{"compound": "gaseous NbCl5(thf)", "system": "name: pentachloro(tetrahydrofuran)niobium", "method": "ωB97X-D3(BJ)", "largest Cl-Nb-O angle [degrees]": 180}